- W3Mo3Co7 (R3m): MACE-MPA-0 (machine-learned potential) (remark: without LO-TO splitting) highest Γ-point phonon frequency 299 1/cm
- ZrAl2PbO6 (Imm2): PBE hole effective mass (harmonic mean over directions) 1.273 m_0